Computed values

Pt₂Zn₄AlSi, (112̄0) slab, ~10 Å thick, indexed on the ordered crystal's axes, outermost Pt replaced by Ni by r²SCAN → vacuum work function 4.73 eV
(110)-oriented MnFe₄Al₃ surface [P4/mmm], 7.9-Å-thick slab by HSE06 (remark: doubtful) → vacuum work function 4.58 eV
Y₂CuGa, (110) slab, approx. thickness 7 Å, In instead of the outermost Ga by PBEsol → vacuum work function 3.89 eV
V4CrMn3 [P4/mmm], (110) surface, 10.1 Å film by GAM → vacuum work function 4.55 eV